Simulation summary

At the PBEsol+DMFT level, VCrFe [P4/nmm] shows a maximum PM-phase persistent d-shell moment of 0.872 μ_B, a maximum instantaneous local moment of a d shell of 1.923 μ_B and an effective mass enhancement of 2.114.
According to PBEsol+DMFT, an Al_Si center in FeCoSi [Pnma, #62] (1 in every 8 substituted) has a maximum PM-phase persistent d-shell moment of 1.270 μ_B and a maximum instantaneous local moment of a d shell of 2.043 μ_B.
At the PBEsol+DMFT level, Ti2V2Mn [I4/mmm, #139] shows a maximum PM-phase persistent d-shell moment of 0.308 μ_B, a maximum instantaneous local moment of a d shell of 1.927 μ_B and an effective mass enhancement of 1.312.
According to PBEsol+DMFT, C15 TaCo2 [Fd-3m] has a maximum PM-phase persistent d-shell moment of 0.261 μ_B and a maximum instantaneous local moment of a d shell of 1.499 μ_B.